First-principles data

the reaction CH3CH(CH3)NC(CH3)NC(CH3)CH3* → CH3CH(CH3)NC(CH3)N* + CH3CCH3* on Al/Cu-terminated θ-CuAl2(101) by rev-vdW-DF2 (remark: this method missed its lab check) -> reaction barrier measured from the adsorbed reactant 0.96 eV, apparent activation energy relative to the gas-phase reactant -1.30 eV
reaction Rh(CH2CHCHCH2)(Cp)* → Rh(cyclo[CCHCHCHCH])(CH2CHCHCH2)* + H* on Rh(211) precovered with 11.2 H per nm², simulation cell of 1.78 nm² in the surface plane by optB88-vdW//rev-vdW-DF2 (remark: the same calculation in rev-vdW-DF2 missed its lab check on clean surfaces' barriers) -> reaction barrier measured from the adsorbed reactant 0.55 eV, apparent activation energy relative to the gas-phase reactant -2.12 eV
the reaction Ni(cyclo[C(CHCH3)CHCHCHCH])* → Ni* + cyclo[C(CHCH3)CHCHCHCH]* on Al-terminated Ni2Al3(10-11) by r2SCAN+rVV10//rev-vdW-DF2 (remark: the same calculation in rev-vdW-DF2 missed its lab check; the surface itself rearranges) -> reaction barrier measured from the adsorbed reactant 1.53 eV
SiH3Cl* → SiH2Cl* + H* over Si-terminated TaSi2(10-12) in the presence of 7.9 CH3 per nm², simulation cell of 1.53 nm² in the surface plane by RPBE//rev-vdW-DF2 (remark: the surface itself rearranges; an adsorbed state may be short-lived; it may split as it lands; the layer has a lower arrangement that the search missed; the reactant is unbound in this method, so this means little) -> reaction barrier measured from the adsorbed reactant 0.08 eV
*(CH3)2NNH2 → *CH3N(CH2)NH2 + *H over Ni(111) by optB88-vdW//rev-vdW-DF2 (remark: the same calculation in rev-vdW-DF2 missed its lab check) -> reaction barrier measured from the adsorbed reactant 0.85 eV, apparent activation energy relative to the gas-phase reactant -0.62 eV
the reaction Al(Me-amd)I2* → Al(Me-amd)I* + I* on Al/Ir-terminated IrAl(110), Me-amd: N,N'-dimethylacetamidinate by RPBE//rev-vdW-DF2 (remark: an adsorbate has partly split; the barrier may be too low, as DFT didn't follow the whole path) -> reaction barrier measured from the adsorbed reactant 0.12 eV
the reaction CH3OH* → CH3O* + H* on Ru(0001) precovered with 5.9 O per nm², 1.02 nm² cell by r2SCAN+rVV10//rev-vdW-DF2 (remark: the same calculation in rev-vdW-DF2 missed its lab check on clean surfaces' barriers) -> reaction barrier measured from the adsorbed reactant 1.12 eV, Ea,rev (from separately adsorbed products) 0.97 eV, ETS(covered) − ETS(clean), both relative to the gas phase 0.02 eV
*CH2CCHCCH → *CHCCHCCH + *H over Ir(100) by RPBE//rev-vdW-DF2 -> reaction barrier measured from the adsorbed reactant 0.70 eV, apparent activation energy relative to the gas-phase reactant -3.54 eV